Calculations on TiNbO4 [I-4m2] with DFT-HSE06 yield a net magnetic moment μ of 0.1 μB/atom.
With DFT-r2SCAN, we obtain for RbK4AuP2 [R-3m] (remark: without LO-TO splitting) a highest Γ-point phonon frequency of 307 cm^-1.